{"compound": "InGaZnO₄", "space_group": "P2/m", "system": "defect pair of a Ga vacancy and a Hf-on-In substitution (V_Ga–Hf_In), ordered-cation cell, In site, coordination number 6 (O), d_avg = 2.19 Å, M = 1 μB (q = -1), M = 0 μB (q = -2)", "method": "HISS", "remark": "such barriers missed their lab check, and real ones can be far lower", "classical electron trapping barrier from configuration-coordinate potential energy curves, defect charge -1 before capture [eV]": 0.05, "Marcus barrier for electron capture in charge state -1 [eV]": 0.07, "Marcus barrier for valence-band hole capture by the -2 charge state [eV]": 0.07}
{"compound": "hexagonal La2O3", "space_group": "P-3m1", "system": "N on O's site, net spin 1 μB at charge +6 and 0 μB at charge +5, in a metastable form at charge +5", "method": "HISS", "remark": "it has rearranged away from the named sites; one charge is never the lowest (negative U); an unsure charge correction; such barriers missed their lab check, and real ones can be far lower", "classical electron trapping barrier from configuration-coordinate potential energy curves, defect charge +6 before capture [eV]": 1.90, "Marcus barrier for electron capture in charge state +6 [eV]": 1.52}